formula	case	functional	remark	result
the Σ67 (337)[1-10] symmetric tilt grain boundary in fluorite NiSi2	-	r²SCAN	not checked against measurements; a lower structure may exist; may depend on the cell's size	separation energy 2.04 J m⁻²
the gas-phase dissociative electron attachment e⁻ + Sb(NMe2)3 → Sb(NMe2)2 + NMe2⁻	-	ωB97M-V//ωB97X-D3(BJ)	not checked against measurements	thermochemical threshold at 0 K 1.86 eV
amorphous SiO_x network with stoichiometry x = 1.75 (represented by Si$_{40}$O$_{70}$)	reaction Si-O + HF → Si-F + H-O of one molecule with one Si-O bond, scissile bond of 1.63 Å chosen to give a low-energy product, attacked Si center 4-fold coordinated by O, departing O 2-fold by Si with a bond angle of 139°	PBE0-D3(BJ) on r2SCAN+rVV10 geometries	not checked against measurements; the glass is a bond-switching model	reactant complex energy with respect to the isolated molecule and the empty glass -0.39 eV
oxygen vacancy after NH addition in the near-interface region of an all-amorphous SiO$_2$-on-InGaZnO$_4$ stack (model #2)	within non-crystalline InGaZnO$_4$, 0.5 Å from interface no. 2	HSE06	one site in one model; the defect moves or rebonds away from this site; a lower structure may be missing; not checked against measurements	E$_{bind}$ relative to a free NH radical (E$_F$ = E$_V$ + E$_g$/2 in amorphous InGaZnO$_4$, positive if exothermic) 2.05 eV; NH binding energy E$_b$ (vs. free radical, E$_F$ at the a-InGaZnO$_4$ CBM, positive = bound) 4.67 eV